crystal; space group; theory; result
Be1 Cd2 Mg1 Te4; Cm, #8; PBEsol; "directionally averaged hole effective mass (harmonic mean) 0.255 m₀; G_Hill 16.47 GPa; VRH Young's modulus 43.80 GPa; highest zone-center phonon frequency of the computed cell 435.0 cm^-1; mixing enthalpy with respect to Cm BeCd3Te4 and Cm BeMg3Te4 2.240 meV per atom; Poisson's ratio νH in the Hill approximation 0.330"
B1 C1 Zr2; Amm2, #38; rev-vdW-DF2; "average DOS within approximately ±0.2 eV of the Fermi level 0.462 states/eV per atom; average Fermi velocity 4.023 10⁵ m/s"